- the reaction Al(CH3)2Cl* → Al(CH3)2* + Cl* on Al/Ni-terminated NiAl(110) precovered with 22.4 Ni per nm², 0.94 nm² cell: harmonic transition-state theory on optB88-vdW//rev-vdW-DF2 (remark: the same calculation in rev-vdW-DF2 missed its lab check on clean surfaces' barriers; the surface itself rearranges; the layer rearranges into a higher form than its reference, and a lower one may exist) base-10 logarithm of the reactive sticking coefficient at 300 °C 0.0